Calculated properties

| Crystal | Symmetry | Case | Theory | Density of states within about 0.2 eV of the Fermi level [states/eV per atom] |
|---|---|---|---|---|
| InSe4Sn2 | No. 122 | (110) face, 3.5-Å-thick slab | PBEsol | 0.348 |